Calculated properties

| compound | space group | system | method | remark | result |
|---|---|---|---|---|---|
| Ru | - | Sb(Ru) center | GGA-PBEsol | this method missed its lab check | lowest eigenvalue of the elastic dipole tensor (positive for lattice expansion) 10.9 eV; middle principal value of the elastic dipole tensor Pij (positive = expands the crystal) 10.9 eV; highest principal component of the elastic dipole tensor, P_max (positive for expansion of the host) 15.9 eV |
| P atom at the Mo/Ta coincidence interface with Mo(110) ∥ bcc Ta(110) | - | substituting on the most open Mo site, one solute atom per 0.63 nm², matched at 9:8 surface cells, rotated by 19.5°, Ta strained by 1.1% and 1.1% | r²SCAN | not checked against measurements; an idealized interface, with no sites tried inside the Ta; an atom of the conductor has entered the other material | E_seg vs. substitutional solute in bulk Mo (E_seg < 0: segregation favored) -1.98 eV |
| amorphous Al2O3 with 7.2 OH/nm² | - | reaction SiHCl3 → SiHCl2* + Cl*, 1.11 nm² supercell | optB88-vdW//r²SCAN+rVV10 | r2SCAN+rVV10 missed its lab check on barriers; includes a surface proton's move; one patch of a glass that a learned potential made; other bonds change too; the slab has a lower form | activation barrier from the adsorbed state 0.25 eV |
| amorphous HfO2 with 6.7 OH per nm² | - | surface O atom (bonded to 3 Hf, and to Hf of the adsorbate; 3.7 Å below the adsorbate-free surface's top heavy atom; one of 2 alike) beside intact adsorbed HfF4, coverage 0.84 per nm² | PBEsol ΔSCF on r²SCAN+rVV10 geometries | its lab check passed, but had no case like this; one small patch, and a learned potential made the glass | O 1s core-electron binding energy (CEBE) from the adsorbate-free substrate's vacuum level on a scale anchored to one measured line 535.07 eV; ΔBE(O 1s) vs. the substrate peak 0.56 eV |
| clean 2×1-reconstructed Si(001) with two top layers of Ge | - | neutral Al atom on Si's site, 2.36 nm² surface cell | r²SCAN+rVV10 | includes a rearrangement of the surface | mean length of the Al atom's bonds to the host (in the third atomic layer (under a dimer row)) 2.69 Å |
| C3≡Si• dangling bond near the SiO2/4H-SiC(1-100) interface | - | 0.4 Å deep in the 4H-SiC, measured from interface 2 | HSE | one site in one model; shallow levels aren't counted; a nearby site is lower; a lower state of another sort isn't counted | equilibrium charge state for EF = E_VBM of 4H-SiC 1 e; equilibrium charge state at EF = EC in 4H-SiC -1 e |
| clean RuAl(110) surface | - | surface Al atom (bonded to 6 Ru and 4 Al, and to Al of the adsorbate; 0.1 Å below the adsorbate-free surface's top heavy atom) beside intact adsorbed AlMe3, 1.00 nm⁻² coverage | r²SCAN+rVV10 | - | shortest Al–Ru bond length 2.50 Å; longest Al–Ru bond 2.63 Å; Al-Al bond length (min) 2.84 Å; largest bonded Al–Al distance 2.98 Å; surface–adsorbate Al–Al bond distance 2.68 Å |
| InN | P63mc, no. 186 | threading edge dislocation (TED), b = 1/3⟨11-20⟩, line direction [0001], slip plane (1-100), lowest-energy core found, dislocation dipole with 19 Å core separation | r²SCAN | not checked against measurements; a filled level lies in the conduction band, which a lone core would probably empty | core energy for a core radius of one Burgers vector 0.704 eV/Å; E/L (core + elastic) 1.602 eV/Å |